First-principles data

Crystal	Case	Method	Remark	Isotropic HFCC for lanthanum-139 [MHz]	¹³⁹La dipolar hyperfine term A_dip (A∥ = A_iso + 2A_dip) [MHz]
hexagonal lanthanum oxide	F replacing O complexed with an O vacancy (F_O–V_O), charge -2, spin 3/2, on the O site with 6 La at a mean 2.73 Å and the O site with 4 La at a mean 2.39 Å, about Cs symmetry, nucleus: La with 5 O at 2.35 to 3.02 Å and 1 F at 2.91 Å, with the most spin, mean of 2 alike	r²SCAN on HSE06 geometries	hardly checked against measurements for such a metal; the ground state is unsure; the orbital term is left out, and may be large; the isotropic part lacks core polarization	73.5	3.29